Calculated properties

We ran hybrid DFT (HSE06) on ZrNbSi2 (P21/m) and found that its density of states N(E) averaged over approximately E_F ± 0.2 eV is 0.365 states/eV per atom.
When Ca2BiSb2 (Immm) (+2.4% biaxial strain in the (100) plane, other dimensions held) is calculated with PBEsol+D3(BJ), the density of states N(E) averaged over approximately E_F ± 0.2 eV is 0.419 states/eV per atom, the strain energy per atom is 10.41 meV per atom and the avg. in-plane stress (+ = tension) is 2.351 GPa.
We ran HSE12 on HfRh2Fe (P4/mmm) (remark: not the ground state; doubtful: the cell isn't fully relaxed) and found that its density of states N(E) averaged over approximately E_F ± 0.2 eV is 0.382 states/eV per atom, its electron spin polarization in an energy window around E_F is -81.28 % and its largest local spin magnetic moment μ_spin is 3.696 Bohr magnetons.
When V5Pt (Cmmm) is calculated with DFT (PBEsol), the density of states N(E) averaged over approximately E_F ± 0.2 eV is 0.850 states/eV per atom, the Hill-averaged shear modulus G_H is 81.64 GPa, the VRH-averaged elastic modulus E is 218.4 GPa, the direction-averaged Drude plasma frequency is 4.681 eV, the direction-averaged ρλ is 8.571 10⁻¹⁶ Ω m² and the Voigt-Reuss-Hill Poisson ratio ν_VRH is 0.338.
When VTiSn2C4 (P3m1) (on the lattice of HfTiSn2C4) is calculated with optPBE-vdW, the density of states N(E) averaged over approximately E_F ± 0.2 eV is 0.442 states/eV per atom.
When Nb4C2SeSTe2 (Cm) is calculated with DFT-LDA, the density of states N(E) averaged over approximately E_F ± 0.2 eV is 0.174 states/eV per atom.
When Co4CuAgAl2 (Cmmm) (+4.5% biaxial strain in the (001) plane) is calculated with hybrid DFT (HSE06) (remark: doubtful: the run may have ended in a false, metastable or unconverged electronic or spin state), the density of states N(E) averaged over approximately E_F ± 0.2 eV is 0.172 states/eV per atom, the electron spin polarization in an energy window around E_F is 39.26 %, the largest local spin magnetic moment μ_spin is 2.155 Bohr magnetons, the strain energy per atom is 94.20 meV per atom and the avg. in-plane stress (+ = tension) is 4.439 GPa.
We ran WC on SnAs3 (Pmm2) and found that its density of states N(E) averaged over approximately E_F ± 0.2 eV is 0.479 states/eV per atom.
When CrMn2Pt (P4/mmm) is calculated with optB88-vdW (remark: doubtful), the density of states N(E) averaged over approximately E_F ± 0.2 eV is 0.978 states/eV per atom, the mean Fermi velocity ⟨v_F⟩ is 3.279 10⁵ m/s, the electron spin polarization in an energy window around E_F is -34.12 % and the largest local spin magnetic moment μ_spin is 2.389 Bohr magnetons.
We ran SOGGA on Ca3AlO (Pm-3m) (+0.5% uniaxial strain along [110]) and found that its density of states N(E) averaged over approximately E_F ± 0.2 eV is 0.699 states/eV per atom.
When Zr5Ir (Cmmm) is calculated with r2SCAN+SOC, the density of states N(E) averaged over approximately E_F ± 0.2 eV is 1.364 states/eV per atom.
We ran BLYP on Hf8Pd (I4/mmm) and found that its density of states N(E) averaged over approximately E_F ± 0.2 eV is 1.154 states/eV per atom.
We ran HSEsol+SOC on La2ZrInO (P4/mmm) and found that its density of states N(E) averaged over approximately E_F ± 0.2 eV is 0.847 states/eV per atom.
When Ti2S (P63/mmc) is calculated with DFT (PBEsol), the density of states N(E) averaged over approximately E_F ± 0.2 eV is 0.705 states/eV per atom, the Hill-averaged shear modulus G_H is 74.36 GPa, the VRH-averaged elastic modulus E is 188.7 GPa, the elastic stiffness constant C11 is 197.3 GPa, the elastic stiffness constant C12 is 87.03 GPa and the elastic stiffness constant C13 is 96.92 GPa.
We ran DFT (r2SCAN) on RhGe2 (Pnnm) and found that its density of states N(E) averaged over approximately E_F ± 0.2 eV is 0.341 states/eV per atom, its direction-averaged Drude plasma frequency is 5.185 eV and its direction-averaged ρλ is 13.42 10⁻¹⁶ Ω m².
We ran optB88-vdW on In2Si (I4/mcm) (on the lattice of In2Al) and found that its density of states N(E) averaged over approximately E_F ± 0.2 eV is 0.420 states/eV per atom.
We ran LAK on MgCdAg2 (Fm-3m) and found that its density of states N(E) averaged over approximately E_F ± 0.2 eV is 0.267 states/eV per atom and its mean Fermi velocity ⟨v_F⟩ is 14.11 10⁵ m/s.
When VTa3Nb2C3 (P3m1) is calculated with DFT (PBEsol) (remark: doubtful), the density of states N(E) averaged over approximately E_F ± 0.2 eV is 0.344 states/eV per atom.
When WAlB4 (P6/mmm) is calculated with DFT (PBEsol), the density of states N(E) averaged over approximately E_F ± 0.2 eV is 0.348 states/eV per atom, the Hill-averaged shear modulus G_H is 137.3 GPa, the VRH-averaged elastic modulus E is 346.6 GPa, the elastic stiffness constant C11 is 592.8 GPa, the elastic stiffness constant C12 is 170.4 GPa and the elastic stiffness constant C13 is 70.14 GPa.
We ran DFT (r2SCAN) on TbSH (P4/nmm) and found that its density of states N(E) averaged over approximately E_F ± 0.2 eV is 1.798 states/eV per atom, its electron spin polarization in an energy window around E_F is -99.83 % and its largest local spin magnetic moment μ_spin is 5.915 Bohr magnetons.
We ran DFT (PBEsol) on 1T-tantalum diselenide (-2% uniaxial strain along [1-100]) and found that its density of states N(E) averaged over approximately E_F ± 0.2 eV is 0.512 states/eV per atom and its mean Fermi velocity ⟨v_F⟩ is 5.379 10⁵ m/s.
We ran GAM on Ag2ZnPbTe4 (I-4) and found that its density of states N(E) averaged over approximately E_F ± 0.2 eV is 0.208 states/eV per atom.
When YSbSe (I4/mmm) is calculated with optB88-vdW, the density of states N(E) averaged over approximately E_F ± 0.2 eV is 0.091 states/eV per atom.
When TaTi2AlB (P4/mmm) is calculated with HSEsol, the density of states N(E) averaged over approximately E_F ± 0.2 eV is 0.418 states/eV per atom, the Hill-averaged shear modulus G_H is 114.4 GPa, the VRH-averaged elastic modulus E is 280.2 GPa, the elastic stiffness constant C11 is 365.3 GPa, the elastic stiffness constant C12 is 52.44 GPa and the elastic stiffness constant C13 is 70.01 GPa.
When Ti2BC (Amm2) is calculated with DFT (r2SCAN), the density of states N(E) averaged over approximately E_F ± 0.2 eV is 0.348 states/eV per atom and the mean Fermi velocity ⟨v_F⟩ is 4.517 10⁵ m/s.
We ran DFT (r2SCAN) on Nb2WTaC4 (Cm) and found that its density of states N(E) averaged over approximately E_F ± 0.2 eV is 0.603 states/eV per atom.
We ran HSEsol on antiperovskite Lu3AlC and found that its density of states N(E) averaged over approximately E_F ± 0.2 eV is 0.095 states/eV per atom.
We ran DFT-LDA on Ni2AuCd (P4/mmm) (-1% uniaxial strain along [100]) and found that its density of states N(E) averaged over approximately E_F ± 0.2 eV is 0.820 states/eV per atom, its mean Fermi velocity ⟨v_F⟩ is 3.271 10⁵ m/s, its strain energy per atom is 0.342 meV per atom and its tension-positive uniaxial stress is -0.510 GPa.
We ran vdW-DF3-opt1 on Ti2GeN (R-3m) and found that its density of states N(E) averaged over approximately E_F ± 0.2 eV is 0.629 states/eV per atom and its mean Fermi velocity ⟨v_F⟩ is 4.002 10⁵ m/s.
When CrRh4 (I4/m) is calculated with DFT-LDA, the density of states N(E) averaged over approximately E_F ± 0.2 eV is 1.292 states/eV per atom, the electron spin polarization in an energy window around E_F is 6.27 % and the largest local spin magnetic moment μ_spin is 1.100 Bohr magnetons.
When BaAgInGa2 (Imm2) is calculated with hybrid DFT (HSE06), the density of states N(E) averaged over approximately E_F ± 0.2 eV is 0.348 states/eV per atom.
When HfPtCuIn (F-43m) is calculated with DFT (PBEsol), the density of states N(E) averaged over approximately E_F ± 0.2 eV is 0.372 states/eV per atom, the mean Fermi velocity ⟨v_F⟩ is 4.676 10⁵ m/s, the Hill-averaged shear modulus G_H is 39.52 GPa, the VRH-averaged elastic modulus E is 109.8 GPa, the elastic stiffness constant C11 is 181.7 GPa and the elastic stiffness constant C12 is 156.2 GPa.